First-principles data

At the ωB97X-D3(BJ) level, gaseous Ta(SH)2⁺ (singlet, rearranged, cation of: bis(sulfanyl)tantalum) shows a shortest Ta-S distance of 2.075 Å.